formula & space group & case & functional & number of surviving C vacancies & number of surviving Si vacancies & final count of defect atoms (interstitials + shifted atoms + antisites) & number of replacement atoms (excluding antisites) & distance between the initial and final positions of the primary knock-on atom (PKA) [angstrom] \\
\hline
hexagonal SiC & No. 186 & recoiling Si atom, 4H, [1 -0.61 -0.39 0.7] PKA from one of the symmetry-inequivalent sites, CN = 4 (C), 192-atom box, 0 K, E$_{PKA}$ = 88.7 eV, 33° off a NN direction, impact parameter b = 0.7 Å for Si at 3.0 Å downrange, single run & r2SCAN molecular dynamics & 1 & 0.00 & 3 & 0.00 & 0.0 \\